DFT results

formula, symmetry, system, functional, remark, ⁶⁹Ga A-tensor eigenvalue of least magnitude [MHz], gallium-69 hyperfine parameter along the principal axis of second-strongest coupling [MHz], largest-magnitude principal value of the ⁶⁹Ga hyperfine tensor [MHz]
β-Ga2O3, C2/m, "substitutional Ca impurity at the Ga site adjacent to a substitutional Zr impurity at the Ga site, charge +1, spin 1/2, on the Ga site with 6 O at a mean 2.00 Å and the Ga site with 6 O at a mean 2.00 Å, about C1 symmetry, nucleus: Ga with 4 O at 1.80 to 1.91 Å, 1.91 Å from the atom with the most spin", HSE06 hybrid DFT, the isotropic part lacks core polarization, -69.5, -74.0, -76.0
wurtzite GaN, -, "substitutional Mn impurity at the Ga site adjacent to an interstitial F atom, charge 0, spin 3/2, about Cs symmetry, nucleus: Ga with 4 N at 1.95 to 2.05 Å and 1 F at 2.04 Å, 3.15 Å from the atom with the most spin, mean of 2 alike", HSE06 hybrid DFT, the isotropic part lacks core polarization, 13.0, 13.3, 17.5
zinc-blende GaP, F-43m, "substitutional Cd impurity at the Ga site adjacent to a substitutional Zn impurity at the Ga site, charge -1, spin 1/2, about Cs symmetry, nucleus: Ga with 4 P at 2.31 to 2.37 Å, 2.31 Å from the atom with the most spin, mean of 2 alike", HSE06 hybrid DFT, the isotropic part lacks core polarization, -44.5, -44.7, -47.7